Calculated properties

We ran r²SCAN on the Au–Si–GaAs(110) junction with 3 atomic planes of Si and found that its electron Schottky barrier is 1.10 eV.
When the (0001) trigonal LaAlSi2 surface (P-3m1, trigonal) is calculated with r2SCAN meta-GGA, the work function is 4.3 eV.
When tetragonal SrNi4Ga2 (P42/mnm, tetragonal) is calculated with r2SCAN meta-GGA, the theoretical density is 7.41 g cm⁻³, the formation energy ΔEcp relative to the most competing phases is 100 meV atom⁻¹, the cohesive energy is 3.97 eV atom⁻¹ and the N(EF) is 0.62 per eV per atom.
When trigonal Ba2Au (P-3m1, trigonal) is calculated with DFT (PBE), the net magnetic moment μ is 0.0 μ_B/atom.